DFT results

[HSE] C on O's site with added H near the interface of amorphous Al2O3 on bixbyite In2O3(001), 6.2 Å into the bixbyite In2O3 from interface 1 (remark: one site in one model; the passivant doesn't stay bonded at the defect; includes a wider rearrangement of the stack; an unsure charge correction; its depth differs with its charge; this method missed its lab check): transition level above valence band of bixbyite In2O3 (+7/+5) = 2.02 eV, transition level above valence band of bixbyite In2O3 (+5/+3) = 2.11 eV